First-principles data

1. Xe in Im-3m, at 4 GPa: optB88-vdW enthalpy relative to the fcc structure 25.17 meV/atom
2. Kr in R-3m, at 8 GPa: r2SCAN+D3(BJ) enthalpy relative to the fcc structure -0.070 meV/atom